Al2Rh4MnCr [P4/mmm] by DFT (r2SCAN) (remark: without LO-TO splitting) -> highest optical phonon frequency at Γ 353 cm^-1
IrAsS [Pmn2_1] by DFT (r2SCAN) -> volume per atom 17.0 Å³/atom